Simulation summary

DFT (PBEsol) run on Ir₄Ga₃Si (space group Im-3m, no. 229) finished: formation energy from the elements = -0.38 eV/atom
WC run on SnGe₆Si (space group R3m, no. 160), +1% biaxial strain in the (11-20) plane finished: calculated bandgap energy = 0.00 eV
DFT (PBEsol) run on PbPtAs₂ (space group R3m, no. 160), at 4 GPa (remark: doubtful) finished: unit cell dimension c = 21.57 Å
PBE0 run on MnZnSe₂ (space group P3m1, no. 156), -2.4% biaxial strain in the (11-20) plane finished: calculated bandgap energy = 2.31 eV